First-principles data

rev-vdW-DF2 gives a parallel bilayer of MoS2 in AbA BcB stacking (under a vertical pressure of 2 GPa, sites lettered from the bottom, anions in capitals) (remark: not checked against measurements; sensitive to the choice of valence shells) an interlayer spacing d (between the facing atomic planes) of 2.823 angstrom.

rev-vdW-DF2 predicts that the AcBbA BcCaB structure of bilayer α-In2Se3 with octahedral sides out and tetrahedral sides in (at -2% biaxial strain, sites lettered from the bottom, anions in capitals) (remark: not checked against measurements; a layer's own planes slip at some shifts, so it may keep its form only by symmetry; sensitive to the choice of valence shells) has an interlayer spacing d (between the facing atomic planes) of 3.080 angstrom.

DFT (LDA) predicts that a rhombohedrally stacked H-MoTe2 bilayer (AbA/BcB from bottom to top) (at +4% biaxial strain, sites lettered from the bottom, anions in capitals) (remark: not checked against measurements) has an interlayer spacing d (between the facing atomic planes) of 3.202 angstrom, an electrostatic potential of the top vacuum region relative to the bottom one of -94.3 mV, an ω_shear (rigid layers) of 19.9 cm⁻¹, an out-of-plane rigid-layer mode frequency of 27.5 cm⁻¹, a valence-band splitting Δv(K) between the two highest bands of 112 meV and an average electrostatic potential at the top-layer atoms relative to the bottom-layer atoms of -90.8 mV.

optB86b-vdW gives a bilayer of WSSe (S-W-Se from the bottom) on MoSSe (S-Mo-Se from the bottom) in AbA BcB stacking (sites lettered from the bottom, anions in capitals, strained to a common lattice) (remark: not checked against measurements; sensitive to the choice of valence shells) an interlayer spacing d (between the facing atomic planes) of 3.102 angstrom.

optB86b-vdW gives a parallel bilayer of CdI2-type PbCl2 on InSe in AbbA BcA stacking (sites lettered from the bottom, anions in capitals, strained to a common lattice) (remark: not checked against measurements; sensitive to the choice of valence shells) an interlayer spacing d (between the facing atomic planes) of 2.975 angstrom.

optB86b-vdW predicts that the polar AbA BcB configuration of parallel bilayer MoSe2 (under a vertical pressure of 8 GPa, sites lettered from the bottom, anions in capitals) (remark: not checked against measurements; sensitive to the choice of valence shells) has an interlayer spacing d (between the facing atomic planes) of 2.649 angstrom.

r²SCAN+rVV10 gives an anti-aligned SnS2 bilayer in the AbC AcB registry (under a vertical pressure of 1 GPa, sites lettered from the bottom, anions in capitals) (remark: not checked against measurements) an interlayer spacing d (between the facing atomic planes) of 2.906 angstrom, an electrostatic potential of the top vacuum region relative to the bottom one of 14.1 mV, an ω_shear (rigid layers) of 23.1 cm⁻¹, an out-of-plane rigid-layer mode frequency of 39.6 cm⁻¹, an average electrostatic potential at the top-layer atoms relative to the bottom-layer atoms of 14.4 mV and an electron transfer between the layers (positive when the upper layer gains electrons) of -0.47 ×10¹² cm⁻².

DFT (LDA) gives the WSSe/MoSe2 heterobilayer with AbA BcB stacking (top layer S-W-Se from the bottom up) (sites lettered from the bottom, anions in capitals, strained to a common lattice) (remark: not checked against measurements) an interlayer spacing d (between the facing atomic planes) of 2.941 angstrom, an electrostatic potential of the top vacuum region relative to the bottom one of 539.6 mV, an ω_shear (rigid layers) of 20.4 cm⁻¹ and an out-of-plane rigid-layer mode frequency of 29.7 cm⁻¹.

optB86b-vdW predicts that an antiparallel bilayer of GaSe in AbbA BaaB stacking (sites lettered from the bottom, anions in capitals) (remark: not checked against measurements; sensitive to the choice of valence shells) has an interlayer spacing d (between the facing atomic planes) of 3.244 angstrom.

rev-vdW-DF2 gives a bilayer of H-WSTe (Te-W-S from the bottom) on WSe2 in AbA BcB stacking (sites lettered from the bottom, anions in capitals, strained to a common lattice) (remark: not checked against measurements; sensitive to the choice of valence shells) an interlayer spacing d (between the facing atomic planes) of 3.414 angstrom.

optB86b-vdW predicts that an antiparallel PtS2/HfS2 heterobilayer with AbC AcB stacking (PtS2 on top) (sites lettered from the bottom, anions in capitals, strained to a common lattice) (remark: not checked against measurements; sensitive to the choice of valence shells) has an interlayer spacing d (between the facing atomic planes) of 2.952 angstrom.

r²SCAN+rVV10 predicts that an antiparallel bilayer of SnS2 on ZrS2 in AbC AcB stacking (sites lettered from the bottom, anions in capitals, strained to a common lattice) (remark: not checked against measurements) has an interlayer spacing d (between the facing atomic planes) of 3.030 angstrom, an electrostatic potential of the top vacuum region relative to the bottom one of 31.9 mV, an ω_shear (rigid layers) of 19.1 cm⁻¹, an out-of-plane rigid-layer mode frequency of 36.1 cm⁻¹ and an electron transfer between the layers (positive when the upper layer gains electrons) of -0.38 ×10¹² cm⁻².